{"formula": "Ni3Au3InSn5", "sg": "P3m1", "xc": "HISS", "density of states within about 0.4 eV of the Fermi level [states/eV per atom]": 0.327}
{"formula": "MnPdCo3Ni3", "sg": "Pm", "xc": "OFR2", "density of states within about 0.4 eV of the Fermi level [states/eV per atom]": 1.018, "spin polarisation near the Fermi level [%]": -59.30, "largest spin moment on one atom [μB]": 3.468}
{"formula": "Ba3Au", "sg": "Cmcm", "case": "neutral H at an interstitial site (H_i), simulation box of 24 atoms", "xc": "HSE06", "density of states within about 0.4 eV of the Fermi level [states/eV per atom]": 0.944}
{"formula": "BaHf3N4", "sg": "P63/mmc", "case": "Ti-for-Hf substitution (Ti_Hf) (site 2 of 2), 1 in every 18 substituted", "xc": "HSE06", "density of states within about 0.4 eV of the Fermi level [states/eV per atom]": 0.225}
{"formula": "TaW", "sg": "P-1", "xc": "GAM", "density of states within about 0.4 eV of the Fermi level [states/eV per atom]": 0.751}
{"formula": "VNbO4", "sg": "Pmma", "xc": "LDA+U", "density of states within about 0.4 eV of the Fermi level [states/eV per atom]": 0.343, "spin polarisation near the Fermi level [%]": 44.77, "largest spin moment on one atom [μB]": 1.561}
{"formula": "LaRuPdSi2", "sg": "I-4m2", "case": "Y-for-La substitution (Y_La), 1 in every 9 substituted", "xc": "vdW-DF3-opt1", "density of states within about 0.4 eV of the Fermi level [states/eV per atom]": 0.547}
{"formula": "Sr5Au2Ga", "sg": "Fmmm", "xc": "r2SCAN-L", "density of states within about 0.4 eV of the Fermi level [states/eV per atom]": 0.776}
{"formula": "RhPt4Pd7", "sg": "P-3m1", "xc": "LDA+SOC", "density of states within about 0.4 eV of the Fermi level [states/eV per atom]": 1.615}
{"formula": "cubic perovskite SrFeO3", "xc": "r2SCAN", "remark": "doubtful", "density of states within about 0.4 eV of the Fermi level [states/eV per atom]": 0.154, "spin polarisation near the Fermi level [%]": 1.90}
{"formula": "Pd9Cu2Bi", "sg": "P4/mmm", "case": "neutral Pd vacancy (V_Pd) (site 2 of 4), simulation box of 24 atoms", "xc": "r2SCAN+D3(BJ)", "density of states within about 0.4 eV of the Fermi level [states/eV per atom]": 0.731}
{"formula": "TiTe", "sg": "P4/nmm", "xc": "HSE06+D3(BJ)", "density of states within about 0.4 eV of the Fermi level [states/eV per atom]": 0.494}
{"formula": "SrAg2InGa", "sg": "Imm2", "case": "neutral Sr vacancy, 25-atom cell", "xc": "HSE06", "density of states within about 0.4 eV of the Fermi level [states/eV per atom]": 0.373}
{"formula": "LaCuO3", "sg": "R-3c", "case": "F-for-O substitution (F_O), 1 in every 24 substituted", "xc": "r2SCAN", "density of states within about 0.4 eV of the Fermi level [states/eV per atom]": 0.251}
{"formula": "TiPd2Zn3", "sg": "P4mm", "case": "Ag-for-Zn substitution (Ag_Zn) (next to 5 Pd, 1 Ti and 8 Zn), 1 in every 12 substituted", "xc": "LDA", "density of states within about 0.4 eV of the Fermi level [states/eV per atom]": 0.573, "spin polarisation near the Fermi level [%]": 2.67, "net spin moment of the cell [μB]": 1.808, "largest spin moment on one atom [μB]": 0.406}
{"formula": "Sc4Si2N", "sg": "I4/mmm", "xc": "MS-PBEl", "density of states within about 0.4 eV of the Fermi level [states/eV per atom]": 0.642}